Simulation summary

Crystal & Space group & Method & Remark & Result \\
\hline
BeCdHgS$_{3}$ & No. 156 & GGA-PBEsol & - & second-order elastic constant C$_{13}$ 51.42 GPa; second-order elastic constant C$_{33}$ 141.6 GPa; second-order elastic constant C$_{44}$ 19.68 GPa; ν$_{VRH}$ 0.362; polycrystalline longitudinal elastic wave velocity v$_{l}$ 4.116 km s⁻¹; speed of sound (shear waves, polycrystal) 1.914 km s⁻¹ \\
Al2CO & I-42d & GAM & - & second-order elastic constant C$_{13}$ 101.9 GPa; second-order elastic constant C$_{33}$ 256.6 GPa; second-order elastic constant C$_{44}$ 127.0 GPa; ν$_{VRH}$ 0.250 \\
Ti$_{2}$Pd$_{2}$GaBi & No. 122 & GGA-PBEsol & - & second-order elastic constant C$_{13}$ 102.7 GPa; second-order elastic constant C$_{33}$ 169.0 GPa; second-order elastic constant C$_{44}$ 56.23 GPa; ν$_{VRH}$ 0.339; polycrystalline longitudinal elastic wave velocity v$_{l}$ 4.639 km s⁻¹; speed of sound (shear waves, polycrystal) 2.291 km s⁻¹ \\
ordered Rb$_{0.5}$K$_{0.5}$ZnP & No. 164 & GGA-PBEsol & - & second-order elastic constant C$_{13}$ 10.47 GPa; second-order elastic constant C$_{33}$ 53.99 GPa; second-order elastic constant C$_{44}$ 17.40 GPa; ν$_{VRH}$ 0.215; polycrystalline longitudinal elastic wave velocity v$_{l}$ 4.676 km s⁻¹; speed of sound (shear waves, polycrystal) 2.816 km s⁻¹ \\
BaZnTiSe4 & P4/nbm & GGA-PBEsol & - & second-order elastic constant C$_{13}$ 16.34 GPa; second-order elastic constant C$_{33}$ 69.80 GPa; second-order elastic constant C$_{44}$ 15.49 GPa; ν$_{VRH}$ 0.270; polycrystalline longitudinal elastic wave velocity v$_{l}$ 3.321 km s⁻¹; speed of sound (shear waves, polycrystal) 1.864 km s⁻¹ \\
ordered Cs$_{0.5}$Rb$_{0.5}$CdP & No. 164 & GGA-PBEsol & - & second-order elastic constant C$_{13}$ 9.91 GPa; second-order elastic constant C$_{33}$ 40.38 GPa; second-order elastic constant C$_{44}$ 13.73 GPa; ν$_{VRH}$ 0.238; polycrystalline longitudinal elastic wave velocity v$_{l}$ 3.595 km s⁻¹; speed of sound (shear waves, polycrystal) 2.106 km s⁻¹ \\
AgCuZn2 & I-4m2 & GGA-PBEsol & - & second-order elastic constant C$_{13}$ 95.72 GPa; second-order elastic constant C$_{33}$ 162.1 GPa; second-order elastic constant C$_{44}$ 56.67 GPa; ν$_{VRH}$ 0.398 \\
Co$_{2}$Cu$_{5}$ & No. 166 & GGA-PBEsol & - & second-order elastic constant C$_{13}$ 106.0 GPa; second-order elastic constant C$_{33}$ 326.8 GPa; second-order elastic constant C$_{44}$ 58.29 GPa; largest local spin magnetic moment μ$_{spin}$ 1.630 Bohr magnetons; ν$_{VRH}$ 0.322; polycrystalline longitudinal elastic wave velocity v$_{l}$ 5.531 km s⁻¹ \\
CrMn$_{2}$Ni$_{5}$ & No. 139 & GGA-PBEsol & doubtful & second-order elastic constant C$_{13}$ 153.0 GPa; second-order elastic constant C$_{33}$ 300.7 GPa; second-order elastic constant C$_{44}$ 153.2 GPa; highest Γ-point phonon frequency of the simulation cell 313.8 cm^-1; largest local spin magnetic moment μ$_{spin}$ 2.825 Bohr magnetons; ν$_{VRH}$ 0.271 \\
CaMgY$_{2}$ & No. 123 & GGA-PBEsol & - & second-order elastic constant C$_{13}$ 23.19 GPa; second-order elastic constant C$_{33}$ 43.70 GPa; second-order elastic constant C$_{44}$ 26.02 GPa; ν$_{VRH}$ 0.234; polycrystalline longitudinal elastic wave velocity v$_{l}$ 4.330 km s⁻¹; speed of sound (shear waves, polycrystal) 2.550 km s⁻¹ \\
Ir2CoNi & I-4m2 & GGA-PBEsol & - & second-order elastic constant C$_{13}$ 238.3 GPa; second-order elastic constant C$_{33}$ 535.0 GPa; second-order elastic constant C$_{44}$ 219.7 GPa; ν$_{VRH}$ 0.274; polycrystalline longitudinal elastic wave velocity v$_{l}$ 5.707 km s⁻¹; speed of sound (shear waves, polycrystal) 3.185 km s⁻¹ \\
CsNaPo & No. 129 & GGA-PBEsol & - & second-order elastic constant C$_{13}$ 11.55 GPa; second-order elastic constant C$_{33}$ 21.94 GPa; second-order elastic constant C$_{44}$ 5.53 GPa; ν$_{VRH}$ 0.295; polycrystalline longitudinal elastic wave velocity v$_{l}$ 2.234 km s⁻¹; speed of sound (shear waves, polycrystal) 1.205 km s⁻¹ \\
MnFeCo$_{2}$ & No. 123 & GGA-PBEsol & - & second-order elastic constant C$_{13}$ 161.5 GPa; second-order elastic constant C$_{33}$ 335.1 GPa; second-order elastic constant C$_{44}$ 144.3 GPa; largest local spin magnetic moment μ$_{spin}$ 2.842 Bohr magnetons; ν$_{VRH}$ 0.272 \\
Tl$_{2}$InTiCl$_{6}$ & No. 148 & GGA-PBEsol & - & second-order elastic constant C$_{13}$ 10.61 GPa; second-order elastic constant C$_{33}$ 11.47 GPa; second-order elastic constant C$_{44}$ 5.29 GPa; largest local spin magnetic moment μ$_{spin}$ 0.823 Bohr magnetons; ν$_{VRH}$ 0.360; polycrystalline longitudinal elastic wave velocity v$_{l}$ 2.114 km s⁻¹ \\
MgTiCuIn & No. 99 & GGA-PBEsol & - & second-order elastic constant C$_{13}$ 63.55 GPa; second-order elastic constant C$_{33}$ 113.5 GPa; second-order elastic constant C$_{44}$ 54.29 GPa; ν$_{VRH}$ 0.280; polycrystalline longitudinal elastic wave velocity v$_{l}$ 4.795 km s⁻¹; speed of sound (shear waves, polycrystal) 2.650 km s⁻¹ \\
SnZnSSe & No. 156 & rVV10 & - & second-order elastic constant C$_{13}$ 11.80 GPa; second-order elastic constant C$_{33}$ 30.97 GPa; second-order elastic constant C$_{44}$ 6.71 GPa; ν$_{VRH}$ 0.289 \\
Fe$_{6}$Co$_{3}$PtNi$_{2}$ & No. 123 & GGA-PBEsol & - & second-order elastic constant C$_{13}$ 201.8 GPa; second-order elastic constant C$_{33}$ 268.2 GPa; second-order elastic constant C$_{44}$ 121.3 GPa; largest local spin magnetic moment μ$_{spin}$ 2.767 Bohr magnetons; ν$_{VRH}$ 0.341 \\
ZrSn$_{3}$S$_{8}$ & No. 156 & rVV10 & - & second-order elastic constant C$_{13}$ 13.88 GPa; second-order elastic constant C$_{33}$ 35.54 GPa; second-order elastic constant C$_{44}$ 8.36 GPa; ν$_{VRH}$ 0.264 \\
Fe$_{4}$CoGa$_{2}$ & No. 166 & GGA-PBEsol & - & second-order elastic constant C$_{13}$ 89.30 GPa; second-order elastic constant C$_{33}$ 343.6 GPa; second-order elastic constant C$_{44}$ 76.30 GPa; largest local spin magnetic moment μ$_{spin}$ 2.193 Bohr magnetons; ν$_{VRH}$ 0.286; polycrystalline longitudinal elastic wave velocity v$_{l}$ 5.651 km s⁻¹ \\
NaBaAgSnS$_{4}$ & No. 82 & GGA-PBEsol & - & second-order elastic constant C$_{13}$ 26.29 GPa; second-order elastic constant C$_{33}$ 47.20 GPa; second-order elastic constant C$_{44}$ 13.84 GPa; ν$_{VRH}$ 0.337 \\
InAl$_{2}$P$_{2}$Sb & No. 119 & GGA-PBEsol & - & second-order elastic constant C$_{13}$ 51.34 GPa; second-order elastic constant C$_{33}$ 98.13 GPa; second-order elastic constant C$_{44}$ 44.57 GPa; ν$_{VRH}$ 0.279; Vickers hardness (empirical model) 5.248 GPa; polycrystalline longitudinal elastic wave velocity v$_{l}$ 5.373 km s⁻¹ \\
Cs2MgSnTe4 & I-42m & GGA-PBEsol & - & second-order elastic constant C$_{13}$ 7.67 GPa; second-order elastic constant C$_{33}$ 44.90 GPa; second-order elastic constant C$_{44}$ 8.20 GPa; ν$_{VRH}$ 0.274; polycrystalline longitudinal elastic wave velocity v$_{l}$ 2.385 km s⁻¹; speed of sound (shear waves, polycrystal) 1.331 km s⁻¹ \\
IrNi & No. 141 & GGA-PBEsol & - & second-order elastic constant C$_{13}$ 239.6 GPa; second-order elastic constant C$_{33}$ 504.0 GPa; second-order elastic constant C$_{44}$ 185.4 GPa; ν$_{VRH}$ 0.298; polycrystalline longitudinal elastic wave velocity v$_{l}$ 5.494 km s⁻¹; speed of sound (shear waves, polycrystal) 2.946 km s⁻¹ \\
TiAu3Zn3 & R-3 & GGA-PBEsol & - & second-order elastic constant C$_{13}$ 103.0 GPa; second-order elastic constant C$_{33}$ 200.6 GPa; second-order elastic constant C$_{44}$ 41.32 GPa; largest local spin magnetic moment μ$_{spin}$ 0.302 Bohr magnetons; ν$_{VRH}$ 0.360; polycrystalline longitudinal elastic wave velocity v$_{l}$ 3.916 km s⁻¹ \\